DFT results

1. Te2GeO6 (P21/c): PBE+D3 calculated minimum direct energy gap 3.740 eV
2. NaInS2 (R-3m): HSE06@PBE calculated minimum direct energy gap 3.007 eV
3. thortveitite (Sc2Si2O7) (C2/m), (110) surface, 5.1 Å thin film: DFT (LDA) calculated minimum direct energy gap 3.459 eV
4. 3C-GaP, (110) surface, 13.5 Å thin film: HSE06@PBE calculated minimum direct energy gap 2.421 eV [experiment: bulk GaP (zincblende, F-43m): smallest direct gap 2.78 eV (300 K)]
5. Al3P2As (P3m1), (11-20) surface, 5.9 Å thin film: DFT (LDA) calculated minimum direct energy gap 0.392 eV
6. HfS2 (I-42d): PBE0@PBE calculated minimum direct energy gap 4.398 eV
7. GeBi2SeTe3 (R3m): DFT-HSE06 (remark: doubtful: the step to a band edge, which was taken from another method's bands, may not hold here) calculated minimum direct energy gap 0.406 eV
8. 3C-SiC, (110) surface, 10.8 Å slab, dangling bonds saturated with H: DFT-PBE calculated minimum direct energy gap 1.896 eV [experiment: bulk SiC (cubic, F-43m): smallest direct gap 6.0 eV (300 K)]
9. ScGeBiTe4 (R3m), 2D slab, layer count 1: DFT-HSE06 calculated minimum direct energy gap 1.272 eV
10. InGaS2 (P63mc), 2D slab, 2-layer slab: HSE06@PBE calculated minimum direct energy gap 2.306 eV
11. wurtzite ZnS, (11-20) surface, 5.8 Å thin film: HSE06@PBE calculated minimum direct energy gap 3.839 eV [experiment: bulk ZnS (2H, P63mc): band gap 3.91 eV (2 K, gap at Gamma)]
12. AlN, slab model of the (110) surface, ~11 Å thick, outermost Al replaced by Ga: PW91 calculated minimum direct energy gap 2.602 eV
13. MoPBr (P63mc), 2D slab, layer count 1: optB88-vdW calculated minimum direct energy gap 0.322 eV
14. SnSi5 (P3m1), (11-20) surface, 4.0 Å slab, dangling bonds saturated with H: HSE06@PBE calculated minimum direct energy gap 2.751 eV
15. Si2N2O (Cmc21): PBE0 calculated minimum direct energy gap 7.295 eV
16. Be2YN2Br (P-6m2), (11-20) surface, 6.3 Å film: DFT-r2SCAN (remark: doubtful: the cells may differ in a second way, such as a distortion that only some of them made, so their differences needn't come from the stated change) calculated minimum direct energy gap 1.376 eV
17. wurtzite GaAs (P63mc), (10-10) surface, 13.9 Å thin film: GLLB-SC calculated minimum direct energy gap 1.503 eV [experiment: bulk GaAs (F-43m): band gap 1.43 eV (bulk)]
18. In4AlP2As3 (R3m), (11-20) surface, 6.4 Å film: PBE+D3(BJ) calculated minimum direct energy gap 0.737 eV
19. SnS2 (I-42d), (110) surface, 9.5 Å thin film: HSEsol calculated minimum direct energy gap 2.329 eV [experiment: bulk SnS2 (CdI2 type (C6), P-3m1): smallest direct gap 2.88 eV (direct transition, optical absorption)]
20. AlBNP (P3m1), (11-20) surface, 7.9 Å thin film: HSE06@PBE calculated minimum direct energy gap 2.453 eV
21. Si (C2/m), (001) surface, 4.7 Å slab, dangling bonds saturated with H: vdW-DF-C09 calculated minimum direct energy gap 2.029 eV [experiment: bulk Si (Fd-3m): smallest direct gap 3.48 eV]
22. GeSiO4 (P21/c), (001) surface, 7.1 Å thin film: DFT-PBE calculated minimum direct energy gap 3.042 eV
23. ZrO2 (P42/nmc), (100) surface, 5.4 Å film: TPSS calculated minimum direct energy gap 2.734 eV [experiment: ZrO2 (tetragonal, P42/nmc): smallest direct gap 5.87 eV (film, nanostructure, 5 nm layers in Al2O3 nanolaminate, Al2O3 absorption subtracted, optical transmission and reflection)]
24. LiAgF2 (I-42d), (110) surface, 3.7 Å thin film: HSE06@PBE calculated minimum direct energy gap 4.536 eV